LDA predicts that SnTeO4 in No. 65 has a calculated direct band gap of 1.760 eV.

rSCAN predicts that GaAl2P3 in No. 119 (+2% isotropic strain within the (100) plane) has a harmonic average of the effective mass of holes over crystal directions of 0.317 m_e, an E_strained − E_unstrained of 9.490 meV per atom and an average in-plane stress (σxx + σyy)/2 (tensile > 0) of 3.712 GPa.

HSE06@PBE gives a two-dimensional (2D) nanosheet of Sb2SeTe2 (uniaxially strained by +3% along a shortest lattice vector) a calculated E_gap of 0.83 eV.

PBE predicts that a two-dimensional (2D) nanosheet of WSe2 (+2% in-plane biaxial strain) has an E_strained − E_unstrained of 10.01 meV per atom and an average in-plane stress (tensile positive) of 2.633 N/m.